With HSE06, we obtain for a Ga atom (bonded to 3 N at 1.87 to 1.89 Å; 2.3 Å from the defect's centre; 1.1 Å into the GaN from the interface at the Ga face (0001) of GaN) at an O vacancy (charge +2; 0.7 Å into the amorphous SiO2 from the interface at the Ga face (0001) of GaN) in a stack of SiO2/GaN system (polar GaN orientations) (remark: one small model of the interface) an IAO-derived net atomic charge q(Ga) in the ground state of 0.94 e. With HSE06, we obtain for a Ga atom (bonded to 1 O at 1.91 Å and 3 N at 1.92 to 1.96 Å; bonded to the added O; 1.6 Å into the GaN from the interface at the N face (000-1) of GaN) at an N dangling bond (backed by three Ga) with O in place of the N (charge 0; 1.2 Å into the GaN from the interface at the N face (000-1) of GaN) in a stack of Al2SiO5 on (0001)-oriented GaN (remark: one small model of the interface) an IAO-derived net atomic charge q(Ga) in the ground state of 0.94 e.